DFT results

Formula & Symmetry & Theory & E$_{onset}$ (direct absorption, α = 1/μm) [eV] & Calculated onset–gap separation (E$_{onset}$ − E$_{gap}$) [eV] & E$_{onset}$ (direct absorption, α = 10/μm) [eV] & 589 nm absorption coefficient due to k-conserving transitions [per μm] & Ideal solar cell efficiency for a 0.5 μm thick absorber with direct absorption only [%] \\
\hline
AuCs$_{6}$H$_{5}$ & C2/m & r2SCAN+rVV10 shifted to the HSE06 gap & 2.90 & 0.01 & 3.49 & 0.00 & 5.8 \\
Lu2MnTiO6 & P21/c & r2SCAN+U shifted to the HSE06 gap & 3.17 & 0.03 & 3.45 & 0.00 & 3.0 \\
C$_{5}$H$_{3}$N$_{3}$OS & C2/c & r2SCAN+rVV10 shifted to the HSE06 gap & 3.57 & 0.24 & 3.70 & 0.00 & 0.9 \\
CLuNa$_{2}$O$_{7}$P & P2$_{1}$/m & r2SCAN shifted to the HSE06 gap & 7.38 & 1.02 & 8.26 & 0.00 & 0.0 \\
BaLa$_{2}$O$_{4}$ & C2/c & r2SCAN shifted to the HSE06 gap & 5.42 & 0.66 & 5.85 & 0.00 & 0.0 \\
C18H12N2NiO4 & C2/m & r2SCAN+rVV10 shifted to the HSE06 gap & 3.42 & 0.07 & 3.98 & 0.00 & 0.9 \\
Cs$_{3}$F$_{6}$K$_{2}$Tl & C2/m & r2SCAN shifted to the HSE06 gap+SOC & 5.23 & 0.16 & 5.34 & 0.00 & 0.0 \\
MgCdGe2O6 & C2/c & r2SCAN shifted to the HSE06 gap & 4.05 & 0.31 & 5.33 & 0.00 & 0.0 \\
C4H5LiO6 & P21 & r2SCAN+rVV10 shifted to the HSE06 gap & 6.40 & 0.07 & 6.46 & 0.00 & 0.0 \\
LiO$_{6}$SbW & Pbcn & r2SCAN shifted to the HSE06 gap & 4.60 & 0.38 & 5.57 & 0.00 & 0.0 \\
InGaS3 & Cmc21 & r2SCAN+rVV10 shifted to the HSE06 gap & 2.98 & 0.21 & 3.73 & 0.00 & 4.4 \\
AlO$_{8}$RbTi$_{3}$ & Cm & r2SCAN shifted to the HSE06 gap & 4.33 & 0.08 & 4.65 & 0.00 & 0.0 \\